When a single Cu_Si defect 4.2 Å beneath the Si-terminated TaSi2(10-12) surface is calculated with BEEF-vdW on rescaled rev-vdW-DF2 geometries (remark: the same calculation in rev-vdW-DF2 missed its lab check on pure metals), the E_sub (Cu replacing Si, solid Cu and Si as references) is 1.33 eV.

We ran PBEsol on r2SCAN geometries on Si_W in a-W36Si14N50 (avg. over sites) (remark: not checked against measurements; a learned potential made the glass; the glass settled further at some sites) and found that its substitution energy with bulk Si and bulk W as reference states is -0.28 eV.

We ran RPBE on rescaled rev-vdW-DF2 geometries on Sb_W in WSi2(112) (tetragonal, Si-terminated, site depth 5.1 Å) (remark: the same calculation in rev-vdW-DF2 missed its lab check on pure metals) and found that its formation energy of substitutional Sb at the W site relative to SbH3(g) − 3/2 H2(g) and W(s) is 4.11 eV.

When Ir in place of one Al atom 2.5 Å below the Al/Sc-terminated Al3Sc(111) surface is calculated with rev-vdW-DF2 (remark: this method missed its lab check on pure metals), the E_sub (Ir replacing Al, solid Ir and Al as references) is -0.80 eV and the energy of segregation from the corresponding site 4.9 Å deep to this site (negative if favorable) is 0.11 eV.

We ran rev-vdW-DF2 on Ga_Rh in RhAl(110) (Al/Rh-terminated, site depth 2.3 Å) (remark: this method missed its lab check on pure metals) and found that its formation energy of substitutional Ga at the Rh site relative to GaH3(g) − 3/2 H2(g) and Rh(s) is 0.71 eV and its energy of segregation from the corresponding site 4.3 Å deep to this site (negative if favorable) is -0.81 eV.

When W in place of one Mo atom 1.7 Å below the Si-terminated hexagonal MoSi2(10-11) surface is calculated with rev-vdW-DF2 (remark: this method missed its lab check on pure metals), the E_sub (W replacing Mo, solid W and Mo as references) is 0.49 eV and the energy of segregation from the corresponding site 4.6 Å deep to this site (negative if favorable) is -0.01 eV.

We ran BEEF-vdW on rescaled rev-vdW-DF2 geometries on Al in place of one Ir atom 3.8 Å below the Ir(100) surface (remark: the same calculation in rev-vdW-DF2 missed its lab check on pure metals; the real surface reconstructs, unlike this one) and found that its E_sub (Al replacing Ir, solid Al and Ir as references) is -1.31 eV.

We ran rev-vdW-DF2 on Ta_Rh in the outermost atomic layer of Rh(100) (remark: this method missed its lab check on pure metals) and found that its E_sub (Ta replacing Rh, solid Ta and Rh as references) is -1.44 eV and its energy of segregation from the corresponding site 3.7 Å deep to this site (negative if favorable) is 0.43 eV.

We ran rev-vdW-DF2 on the B_Si defect 5.4 Å beneath the Sc-terminated (010) surface of ScSi (axes c < a < b) (remark: this method missed its lab check on pure metals; run without spin, though it may be magnetic) and found that its formation energy of substitutional B at the Si site relative to BH3(g) − 3/2 H2(g) and Si(s) is -0.09 eV.

We ran r2SCAN+rVV10 on rescaled rev-vdW-DF2 geometries on a single Mg_Al defect 5.4 Å beneath the Al-terminated Al3Ti(110) surface (remark: the same calculation in rev-vdW-DF2 missed its lab check on pure metals) and found that its E_sub (Mg replacing Al, solid Mg and Al as references) is 1.21 eV.

When Ta in place of one Cu atom 1.8 Å below the Cu(100) surface is calculated with BEEF-vdW on rescaled rev-vdW-DF2 geometries (remark: the same calculation in rev-vdW-DF2 missed its lab check on pure metals), the E_sub (Ta replacing Cu, solid Ta and Cu as references) is 1.12 eV and the energy of segregation from the corresponding site 5.4 Å deep to this site (negative if favorable) is -0.05 eV.

When Al in place of one Si atom in the top plane of the Ni/Si-terminated NiSi(111) surface (axes b < a < c) is calculated with rev-vdW-DF2 (remark: this method missed its lab check on pure metals), the E_sub (Al replacing Si, solid Al and Si as references) is -0.16 eV and the energy of segregation from the corresponding site 4.9 Å deep to this site (negative if favorable) is -0.06 eV.